First-principles data

According to r2SCAN+SOC, a (100)-oriented Ir5Pt surface in Cmmm, no. 65 (slab thickness = 7.7 Å) has a work function Φ of 5.63 eV.
At the evGW0@r2SCAN level, Sc2O2ClBr in Pmm2, no. 25 shows a calculated band gap E_g of 7.06 eV.
At the r2SCAN+rVV10 level, a (001)-oriented V7W2Mo2 surface in C2/m, no. 12 (slab thickness = 11.4 Å) (remark: doubtful: it includes the strain energy of another functional's geometry) shows a surface formation energy of 3.38 J m-2.
According to DFT-PBEsol, a (10-10)-oriented SrMg2Ag2Sn2 surface in R-3m, no. 166 (slab thickness = 6.8 Å) has a density of electronic states g(E) within roughly 0.2 eV on either side of the Fermi level of 0.504 states/eV per atom.
According to SCAN, an isolated sheet of KSnFBr2 in P2_1/m, no. 11 (1 monolayer) has an E_vac − E_CBM of 2.68 eV.
According to DFT-PBEsol, Lu3TeSe2H3 in R32, no. 155 has a m_e* of 0.23 m₀.
At the MGGAC level, FeB-type TiSi in Pnma shows a density of electronic states g(E) within roughly 0.2 eV on either side of the Fermi level of 0.260 states/eV per atom.
According to DFT-HSE06, a thin (100)-oriented layer of Rh3Sn4 (~12 Å thick) has a calculated band gap E_g of 0.00 eV.
According to DFT-r2SCAN, a (100)-oriented Cr2MnZnF8 surface in C2/m, no. 12 (slab thickness = 6.8 Å) (remark: not the ground state) has an E_vac − E_CBM of 2.91 eV.
According to HSE12s+SOC, a (11-20)-oriented PbSnO3 surface in R-3, no. 148 (slab thickness = 8.2 Å) has an IP of 7.13 eV.
At the HISS level, Hf4TiZn5 in P4/mmm shows an average volume per atom of 17.3 Å³/atom.
According to DSH, BiInO3 in R3c, no. 161 has a calculated maximum bandgap in the neighbourhood of the Fermi energy of 4.931 eV and a calculated electronic gap between occupied and empty levels of 4.931 eV.
According to DFT-r2SCAN, a neutral H interstitial in In2Ga4AlSb7 in Imm2 (28-atom cell) has a largest displacement magnitude among host-lattice atoms of 0.531 Å.
At the rVV10 level, the Cu_{S} defect (site 1 of 3) in ZrS3 in P2_1/m, no. 11 (substituted fraction x = 1/24) (remark: doubtful) shows a M_tot per cell of 0.333 Bohr magnetons and a maximum local spin moment of 0.032 Bohr magnetons.
At the DFT-r2SCAN level, Sn3PbSe2Te2 in Imm2, no. 44 shows an average volume per atom of 30.8 Å³/atom.
At the DFT-PBEsol level, a (10-11)-oriented Ta12Cr surface in R-3m, no. 166 (slab thickness = 13.8 Å) shows a surface formation energy of 2.65 J m-2.